| Crystal | Space group | System | Method | Remark | Result |
|---|---|---|---|---|---|
| Hf2TaNi intermetallic | P4/mmm | (110) facet, 6.6 Å thin film | PET-OMat-S (machine-learned potential) | - | γ_surf 1.71 J/m2 |
| Ba2AgIn2 intermetallic | C2/m | - | PET-OMAD-S (machine-learned potential) | - | frequency of the lowest Γ-point optical mode (negative values denote imaginary frequencies) 40.08 cm⁻¹ |
| PtGeS2Se | C2/m | neutral Ge on the Se site (Ge(Se)), 30-atom host supercell, chemical potentials taken from the elemental phases | r2SCAN+rVV10 | - | formation enthalpy 1.72 eV |
| manganese rhodium telluride (MnRhTe) | F-43m | (110) facet, 10.7 Å thin film | r2SCAN meta-GGA | - | work function 4.46 eV |
| barium yttrium cobalt phosphide (BaYCo4P4) | P4/mmm | neutral N interstitial defect (N(i)), cell size N_atoms = 40 | HSE06 hybrid DFT | doubtful: the cells may be in different spin or electronic states, so their differences needn't come from the stated change | electronic DOS in a window of about ±0.4 eV centered on the Fermi energy 0.325 states/eV per atom |
| potassium sodium vanadium oxide (KNa2VO4) | - | (100) film, around 14 Å in thickness, indices relative to the ordered structure's axes, outermost O exchanged for Se | DFT (PBEsol) | - | calculated band gap 1.65 eV |
| magnesium yttrium nickel silicide (MgYNi2Si2) | P-3m1 | (11-20) facet, 4.0 Å thin film | r2SCAN meta-GGA | - | mean NN distance 2.410 angstrom; film thickness t from the outermost nuclear positions 2.923 angstrom; shortest interatomic distance 2.254 angstrom |
| ordered In0.75Ga0.25P0.25As0.75 (11-20) surface | P3m1 | 8.4 Å thin film | PBEsol+D3(BJ) | doubtful: it includes the strain energy of another functional's geometry | γ_surf 0.78 J/m2 |